Calculated properties

compound  system  functional  remark  result
α-cristobalite SiO2(101) slab with single (Q3) silanols at a coverage of 4.9 nm⁻²  S atom (in FeHS; bonded to H and Fe; accepting an H bond from O) of the adsorbed product of the step O-Fe(C5H5)* + H2S → O-Fe(SH)* + CpH (earlier: FeCp2 binds at O-H and loses Cp as CpH), surface coverage 0.61 nm⁻²  HSE06 ΔSCF on r2SCAN+rVV10 geometries  not checked against measurements; the product may have lower forms; less sure, as electrons probably drifted into a level that the hole pulls down  S 2p3/2 XPS peak shift in binding energy, referenced to S with 2 bonded H neighbours in H2S vapour -2.14 eV
clean m-HfO2(001)  surface Hf atom (bonded to 6 O, and to O of the adsorbate; 1.1 Å below the adsorbate-free surface's top heavy atom) beside intact adsorbed hexafluoroacetylacetone (enol), surface coverage 0.95 nm⁻²  r2SCAN ΔSCF on r2SCAN+rVV10 geometries  its lab check passed, but had no case like this; the surface is metastable, as it has a lower form; at best metastable, as a reacted form is lower; a bond of the surface opens; less sure for a transition metal in a compound  Hf 4f7/2 binding energy shift relative to the substrate peak 0.16 eV; initial-state term of ΔEB(Hf 4f7/2) relative to the substrate line 0.03 eV; Hf 4f7/2 core-level shift from the substrate line (final-state part only) 0.13 eV